Simulation summary

We ran r2SCAN meta-GGA on a neutral germanium interstitial in CoNbGe2 (space group P4/nmm, No. 129) (32-atom cell, μi = μi(pure element)) and found that its defect formation energy is 5.1 eV.

When silicon at the phosphorus position in copper selenophosphate (space group I-42m, No. 121) (substituted fraction x = 1/4) is calculated with r2SCAN meta-GGA, the substitution energy is -1.3 eV.

When Sn4Cd5PbSe2Te8 (space group Amm2, No. 38) is calculated with PET-OMAD-S (machine-learned potential) (remark: doubtful: the cell and its end members may not have kept one structure), the energy of mixing from Sn2Pb3SeTe4 and Sn2Cd3SeTe4 in the I4/mmm structure is 9.575 meV/atom.

When the CaIrNiP2(1 0 0) surface (space group I-4m2, No. 119) (film thickness 7.9 Å) is calculated with GGA-PBEsol, the theoretical band gap is 0.0 eV.